Simulation summary

formula; case; functional; remark; result
vacuum-separated Hf₀.₅Zr₀.₅O₂ (001) slab containing 6 cation planes and constructed from the non-centrosymmetric orthorhombic structure (space group Pca2_1); P ∥ c, alternating Hf/Zr planes, 4 H₂O(ads) per face and 1 H⁺ moved (P+ face → P− face) per 26 Å²; LDA on r2SCAN+rVV10 geometries; "not checked against measurements; some molecules are loosely bound and turn easily; sensitive to the arrangement of H"; vacuum level at the polarization's positive face minus that at its negative face -0.17 eV
vacuum-separated HfO₂ (011) slab containing 8 cation planes and constructed from the non-centrosymmetric orthorhombic structure (space group Pca2_1); bulk P along [001], HCl surface density of 1 per 37 Å² on each of the two faces; r2SCAN+rVV10; "not checked against measurements; it may have no barrier to the lower form; sensitive to the arrangement of H; only metastable"; vacuum level at the polarization's positive face minus that at its negative face -2.32 eV
vacuum-separated ZrO₂ (101) slab containing 8 cation planes and constructed from the non-centrosymmetric orthorhombic structure (space group Pca2_1); bulk P ∥ c, 1×2 cell, 1 × [OH⁻(ads) on the +P face, H⁺(ads) on the −P face] per 74 Å² cell; r2SCAN+rVV10; "not checked against measurements; sensitive to the arrangement of H"; "vacuum level at the polarization's positive face minus that at its negative face -0.83 eV; change in ionisation energy from the bare film (from the bulk band edge, mean of both faces) -0.28 eV"